Computed values

r2SCAN ΔSCF on r2SCAN+rVV10 geometries gives a surface O atom (bonded to 2 Hf, and to Hf of the adsorbate; accepting an H bond from O; 0.2 Å below the adsorbate-free surface's top heavy atom) beside intact adsorbed HfCp(NMe2)3 on hydroxylated monoclinic HfO₂ (001) facet with 7.6 μ-OH groups per nm² (surface concentration Γ = 0.95 nm⁻²) (remark: its lab check passed, but had no case like this; partly dissociated, with a bond stretched by over 18%; at best metastable, as a reacted form is lower) an O 1s BE (vs. E_vac of the adsorbate-free surface, one-point calibration to experiment) of 535.21 eV, an O 1s binding energy shift relative to the substrate peak of -0.09 eV, an O 1s XPS shift due to initial-state effects, measured from the substrate's own peak of -0.07 eV and a ΔBE_final(O 1s) vs. substrate peak of -0.02 eV.